Computed values

| crystal | case | method | min. d(N–W), adsorbate N to surface W [Å] |
|---|---|---|---|
| MeNH2 adsorbed on bare W(110) | undissociated, 0.88 molecules/nm² | rev-vdW-DF2 | 2.29 |